Calculated properties

transition-state theory on ωB97M-V//r2SCAN+rVV10 with a CCSD(T) cluster correction gives the reaction Si-H* + SiCl4 → Si-SiCl3* + HCl (ligand exchange on a hydrogen-ended surface) on Si(100)-(2×1), with one H on each dimer atom (1.18 nm² cell) (remark: not checked against measurements) a decadic logarithm of the rate per available site in 1/s, from the gas phase over the barrier, at 1 Torr and 100 °C of -23.2, a decadic logarithm of the rate per available site in 1/s, from the gas phase over the barrier, at 1 Torr and 200 °C of -17.8, a decadic logarithm of the rate per available site in 1/s, from the gas phase over the barrier, at 1 Torr and 300 °C of -14.3, a decadic logarithm of the rate per available site in 1/s, from the gas phase over the barrier, at 1 Torr and 400 °C of -11.8, a log10 of the rate coefficient in s⁻¹ for crossing the barrier out of the adsorbed state at 100 °C of -16.6 and a log10 of the rate coefficient in s⁻¹ for crossing the barrier out of the adsorbed state at 200 °C of -10.4.
transition-state theory on ωB97M-V//r2SCAN+rVV10 with a CCSD(T) cluster correction gives the reaction O-SiCl3* + NH3 → O-SiCl2(NH2)* + HCl (co-reactant's ligand exchange; following O-H* + SiCl4 → O-SiCl3* + HCl; the grafted Si is bonded to one O of the surface) on α-cristobalite SiO2(101) with 4.9 single Si-OH groups per nm² (slab model with a 1.63 nm² lateral cell) (remark: r2SCAN+rVV10 missed its lab check on barriers; the products lie above the transition state) a decadic logarithm of the rate per available site in 1/s, from the gas phase over the barrier, at 1 Torr and 100 °C of 3.2, a decadic logarithm of the rate per available site in 1/s, from the gas phase over the barrier, at 1 Torr and 200 °C of 3.1, a decadic logarithm of the rate per available site in 1/s, from the gas phase over the barrier, at 1 Torr and 300 °C of 3.1, a decadic logarithm of the rate per available site in 1/s, from the gas phase over the barrier, at 1 Torr and 400 °C of 3.2, a log10 of the rate coefficient in s⁻¹ for crossing the barrier out of the adsorbed state at 100 °C of 5.6 and a log10 of the rate coefficient in s⁻¹ for crossing the barrier out of the adsorbed state at 200 °C of 7.2.